Calculated properties

- surface reaction TiF2_ads → TiF_ads + F_ads on Ti5Si3(0001), Si/Ti termination: harmonic transition-state theory on r2SCAN+rVV10//rev-vdW-DF2 (remark: the same calculation in rev-vdW-DF2 missed its lab check on barriers; run without spin, with rev-vdW-DF2's change with spin added; the program warned about an electronic state) base-10 logarithm of the forward reaction rate constant in s⁻¹ at 200 °C 4.6, base-10 logarithm of the forward reaction rate constant in s⁻¹ at 300 °C 6.1, base-10 logarithm of the forward reaction rate constant in s⁻¹ at 400 °C 7.1, log10 of the reverse reaction rate per site in s⁻¹ at unit coverages and 300 °C 3.5
- H_i in a-In-Ga-Zn-O (In:Ga:Zn = 2:2:1): HSE06 (relaxed in HSE06) (remark: a learned potential made the glass; not checked against measurements; the RPA puts such levels lower in energy) between-sample standard deviation of the +1/-1 thermodynamic transition level, with each charge state at its energetically most favorable site and the -1 state restricted to the hydride 0.12 eV
- hexagonal HfRhSn intermetallic (P-62c, #190), geometry optimized at the r²SCAN level: r2SCAN + SOC + Boltzmann transport with a constant mean free path (remark: the same calculation in r2SCAN missed its lab check; so anisotropic that a polycrystal's value can lie far from the mean) ordinary R_H at 295 K (H ∥ a, low-field limit, negative if electron-like) -4.46 ×10⁻¹⁰ m³/C, initial slope dρ_H/dB of the ordinary Hall resistivity at 295 K for B ∥ c (negative if electron-like) -28.8 ×10⁻¹⁰ m³/C, ordinary R_H at 295 K (low-field limit, directional average, negative if electron-like) -12.6 ×10⁻¹⁰ m³/C
- c-indium sesquioxide, substitutional Mo impurity at the In site, most stable geometry for each charge state: r²SCAN (remark: not checked against measurements) defect relaxation volume in charge state +3 at E_F = E_VBM 1.4 Å³, trace of the relaxation volume tensor for q = +3, E_F at the CBM 17.6 Å³, biaxial strain coefficient of the defect formation energy ((001) plane, tensile positive), lowest value over all orientations, charge state +3, Fermi energy at the valence-band edge -28 meV/%, maximum dE_f/dε over defect orientations for biaxial tensile strain in the (001) plane, q = +3, E_F at the VBM -5 meV/%, minimum ∂E_form/∂ε over orientations, uniaxial tension along [110] with lateral relaxation, charge state +3, Fermi level at E_v -22 meV/%, max ∂E_form/∂ε for [110] uniaxial stress, tension positive, maximum taken over orientations, charge state q = +3, ε_F = VBM 2 meV/%
- alpha-aluminium oxide, F–Cl defect pair (F_O–Cl_O), charge 0, atom: Al with 2 O at 1.80 to 1.86 Å, 1 F at 1.88 Å and 1 Cl at 2.23 Å, 1.3 Å from the defect: r²SCAN ground-state partial charge on aluminum from Bader analysis 1.27 e, Δq_Bader(Al) relative to the pristine bulk -1.24 e
- elementary step SiH3N(C(CH3)(NCH3))(CH3)* → SiH3* + Me-amd* over Ni-terminated δ-Ni2Si(100) in the b < a < c setting, Me-amd: N,N'-dimethylacetamidinate: optB88-vdW//rev-vdW-DF2 (remark: the same calculation in rev-vdW-DF2 missed its lab check; it probably has a faster way to split; only an estimate, as no saddle converged) E_a from the adsorbed reactant 0.78 eV, transition-state energy relative to the gas-phase reactant -1.95 eV
- Mg segregated at the Σ9 (221)[1-10] symmetric tilt grain boundary in bcc Mo, solute on the most highly compressed Mo site, 0.89 nm² of boundary per solute atom: r²SCAN (remark: this method missed its lab check) solute binding energy relative to a substitutional site in bulk Mo, negative if bound -0.16 eV
- SiHF* on Si-terminated TiSi2(021) (C49 phase, cell with a < c < b): rev-vdW-DF2 d_min(Si_ads-Si_surf) 2.38 Å, intra-adsorbate F–Si bond length 1.62 Å, intra-adsorbate Si–H bond length 1.50 Å
- 4H-silicon carbide (P6_3mc, #186), Si self-interstitial, total magnetization (μB): 0 for q = +4, 1 for q = +3, metastable minimum for q = +4: DD-r2SCAN (remark: one charge is never the lowest (negative U); an unsure charge correction; such values missed their lab check) emission FWHM at 0 K for electron capture in charge state +4 0.38 eV
- amorphous multicomponent oxide with In, Ga and Zn cations in a mole ratio of 1:2:1, Ga atom (bonded to 4 O; 3.80 Å from the defect) at an O vacancy holding two H (charge +2; as one H on metal and a hydroxyl; the missing O was bonded to 1 In, 2 Ga and 1 Zn; nearest metals Zn at 1.8 Å, In at 2.0 Å, Ga at 2.4 Å, Ga at 2.8 Å and Ga at 3.2 Å): LAK on r2SCAN geometries (remark: such values missed their lab check; a learned potential made the glass; includes a lasting rearrangement of the glass) ⁷¹Ga quadrupole coupling C_Q (eQV_zz/h) 10.8 MHz
- V–I pair (neutral atoms, isolated), for the lowest state found, signed by the polarity of the iodine end: scalar-relativistic r2SCAN dipole moment at R = 0.3 Å 1.99 D, dipole moment at R = 0.35 Å 1.67 D, dipole moment at R = 0.4 Å -0.96 D, dipole moment at R = 0.45 Å -2.33 D, dipole moment at R = 0.5 Å -1.37 D, dipole moment at R = 0.6 Å -0.94 D
- tetragonal Ti3Pd5 intermetallic (P4/mmm, #123), geometry optimized at the r²SCAN level: GGA-PBEsol (remark: the lattice has imaginary phonons at 295 K in one or more functionals) resistivity–mean free path product for transport along a, constant-λ approximation 11.0 ×10⁻¹⁶ Ω m², product of bulk resistivity and electron mean free path for current along c, with constant mean free path 28.3 ×10⁻¹⁶ Ω m², product of bulk resistivity and electron mean free path ρ_0λ (constant λ, conductivity averaged over directions) 13.9 ×10⁻¹⁶ Ω m²
- bare Ru(0001) surface, band of the rock of CH3 bonded to N (the 3rd highest in wavenumber of 3 such; 2 modes per cell) at the reacting site before the step NMe2* + H* → HNMe2 (earlier: HNMe2 dissociates at a bond to H), cell covering 1.0 square nanometres: r2SCAN+rVV10 fraction of the band's vibrational character from the assigned motion 75 %
- Hf-N cleavage by F⁻(aq) in Hf(OH)3-NH2 (oxidized Hf nitride surface, cluster model), 1 M etchant, 3 more waters treated explicitly, bond from the metal to the incoming group forms first: r2SCAN-D4/SMD//B3LYP-D4 (remark: this method missed its lab check; the change with temperature is unreliable; the metal has fewer neighbors than in many solids, so may react far more easily than its film; the metal may hold too few waters; ωB97M-V's barriers on metals are below measured ones) log10 k (Eyring, per bond, k in s⁻¹, 80 °C, 1 M etchant) 6.7
- gaseous NbO(OMe)3⁻, doublet, anion of: trimethoxooxoniobium: ωB97X-D3(BJ) shortest centre–ligand Nb–O bond distance 1.745 Å, longest Nb(center)–O(ligand) distance 1.999 Å, smallest O–Nb–O bond angle 96 degrees, maximum O–Nb–O valence angle 134 degrees
- the reaction 1/2 [CoCl2]2(g) + 3 SiH4(g) → CoSi2(s) + SiCl2(g) + 6 H2(g): ωB97M-V with measured sublimation enthalpies and rev-vdW-DF2's formation energy of the solid (remark: this method missed its lab check) change in enthalpy on reaction, ΔH, at 298 K -2.12 eV
- tetragonal Al3Ta (tantalum trialuminide) (I4/mmm, #139), vacancy-mediated Ta self-diffusion jump, D0_22 structure, jump vector (0, -1, 0) in fractional coordinates, jump length 3.84 Å: PBEsol + a wind-force scattering model (remark: the same calculation in r2SCAN missed its lab check; the scattering model may not suit this case; may be far off, as the crystal has few carriers; another atom leaves its site on the way; its sign is often wrong in transition metals) electron-wind coefficient K = Z*_wind ρ for current along the jump (negative for a push along the electron flow) -543 micro-ohm cm
- wurtzite GaN alloyed with Gd at 33.3% of the cation sites, film orientation (0001), +1% biaxial strain, Ga32Gd16N48 simulation cell, one quasi-random structure: DFT-LDA (remark: not checked against measurements) c-axis longitudinal acoustic velocity with piezoelectric stiffening 5.82 km s⁻¹
- amorphous multicomponent oxide with In, Ga and Zn cations in a mole ratio of 10:1:1, In atom (bonded to 6 O; to 5 O without the defect; 2.94 Å from the defect) at an O vacancy (charge +2; the missing O was bonded to 4 In; nearest metals In at 2.1 Å, In at 2.3 Å, In at 2.7 Å, In at 2.9 Å and In at 3.2 Å): r²SCAN (remark: such values missed their lab check, which had only other elements; a learned potential made the glass) nuclear quadrupole interaction constant C_Q(¹¹⁵In) -221 MHz, electric-field-gradient (EFG) asymmetry η 0.52
- aqueous-phase reaction between H2O2 and SiH(OH)(GeH3)2 forming H2O and Si(OH)2(GeH3)2, undissociated solutes at 1 mol L⁻¹ in pure water, no explicit solvent molecules: ωB97M-V/C-PCM//B3LYP-D4 (remark: checked against only a few measurements) G(products) − G(reactants) at 25 °C -431.2 kJ/mol
- bare W(110), MoCl5 adsorbed on a full inhibitor layer of acetic acid (bound by AcOH → C2H3O2* + ½ H2; 7.4 per nm²), 1.48 nm² cell, gas at 10 Pa: transition-state theory on r2SCAN+rVV10 (remark: not checked against measurements; each molecule is taken to wait as the bound ion; the adsorbed precursor is ionized, so this holds only at about one per cell; with estimated vibrations) log10 θ_eq of the intact molecule at 400 °C, neglecting reactions -0.4
- gas-phase reaction Ru(chd)(CO)2 + Si(OH)3(Si(OH)3) → Ru(Si(OH)3)2(chd)(CO)2, second reactant: a molecular model of an oxygen vacancy, which is an Si-Si bond; surface modeled: silica; chd: 1,3-cyclohexadiene: ωB97X-D3(BJ) activation entropy ΔS‡ at 298 K and 1 bar for the singlet pathway from isolated reactants -213.0 J/(mol K), zero-point vibrational energy contribution to the enthalpy of activation from separated reactants along the singlet path 4.8 kJ/mol
- AbA-BcB-AbA-stacked 3-layer WS2, stacking order: bottom → top, anions: uppercase: rev-vdW-DF2 (remark: not checked against measurements) vertical distance between the adjacent surface atomic planes of layers 1 and 2, counted from the bottom 3.051 Å, vertical distance between the adjacent surface atomic planes of layers 2 and 3, counted from the bottom 3.051 Å
- cubic Cu (copper) (Fm-3m, #225), O atom adsorption on the (111) surface, surface: unreconstructed (557), step type: A, terrace width: 12.4 Å, step length per O: 7.6 Å, site: hcp hollow at step, coordination: 2 Cu (edge) + 1 Cu (terrace): GGA-PBEsol (remark: not checked against measurements) ΔE vs. lowest-energy terrace site -0.21 eV
- gas-phase dissociative ionization e⁻ + tmeda → (CH3)2NCHCH2N(CH3)2 + H⁺ + 2 e⁻, parent molecule: tetramethylethylenediamine: PBE0-D3(BJ)//ωB97X-D3(BJ) thermodynamic threshold (T = 0 K) 17.23 eV
- a-InGaZnO4 with OH coverage of 6.9 nm⁻², surface O atom (bonded to Zn and Ga, and to Si of the adsorbate; 0.5 Å below the adsorbate-free surface's top heavy atom) beside reacted trisilylamine (split into H8NSi3 (on O) and H (on Ga)), coverage = 0.86/nm2: r2SCAN+rVV10 (remark: one small patch, and a learned potential made the glass; the surface is metastable, as it has a lower form; other products may be lower) O–Zn bond length 1.94 Å, O–Ga bond length 2.03 Å, r(O_surf–Si_ads) 1.64 Å
- a-Si3N4 slab terminated by NH2 (4.3 nm⁻²) and NH (4.3 nm⁻²), phenol adsorbed, cell footprint 1.16 nm²: transition-state theory on ωB97M-V//r2SCAN+rVV10 (remark: not checked against measurements; one patch of a glass that a learned potential made; the slab has a lower form) Arrhenius activation energy for molecular desorption (250 °C) 1.00 eV, log10 of the molecular desorption rate constant in s⁻¹ at 150 °C 5.9, log10 of the molecular desorption rate constant in s⁻¹ at 250 °C 8.2, log10 of the molecular desorption rate constant in s⁻¹ at 350 °C 9.7, log10 of the molecular desorption rate constant in s⁻¹ at 450 °C 10.8
- gaseous Sr(OH)2, name: dihydroxostrontium: ωB97M-V//ωB97X-D3(BJ) Sr 5s weight in the excess-electron MO of the relaxed anion 59 %, fraction of the excess-electron orbital not spanned by the occupied free-atom shells at the anion equilibrium geometry 39 %, root-mean-square orbital radius r_rms of the excess electron (relaxed anion) 3.7 Å
- pristine anatase TiO2(101), ordered monolayer of the phosphonic acid C11H25O3P (R-PO(OH)2 → RPO3H* + H*, R = undecyl, H* on a surface anion), 3.45 molecules/nm², 2 per cell: optB88-vdW on rev-vdW-DF2 geometries (remark: not checked against measurements) grafting energy per molecule from the vapour onto the ungrafted surface (favourable when negative) -3.49 eV
- aqueous cleavage of the Ti-N bond of Ti(OOH)(OH)2-NHTi(OH)3 (a cluster model of titanium nitride in peroxide) by H2O2 (keeping its O-O bond), 1 M etchant, 3 more waters treated explicitly, bond from the metal to the incoming group forms first: PBE0-D3(BJ)/SMD//B3LYP-D4 (remark: this method missed its lab check; the change with temperature is unreliable; the metal has fewer neighbors than in many solids, so may react far more easily than its film; the metal may hold too few waters; ωB97M-V's barriers on metals are below measured ones; forms with a further bridge, which can be much lower, were left out) log10 k (Eyring, per bond, k in s⁻¹, 80 °C, 1 M etchant) 1.9
- zb-Al0.75Sc0.25N:O (6.25% of anion sites) with compensating cation vacancies (2.08% of cation sites), relaxed lattice parameters and positions (zero stress), one Al35Sc12N45O3 SQS, no configurational averaging: r²SCAN (remark: not checked against measurements) lattice constant a 4.494 Å
- gaseous BaF, name: barium monofluoride: CCSD(T)//ωB97X-D3(BJ) (remark: not checked against measurements) IP_vert 4.81 eV, adiabatic ionisation energy 4.78 eV, EA (vertical) 0.81 eV, adiabatic electron affinity (AEA) 0.85 eV, VDE of the anion 0.86 eV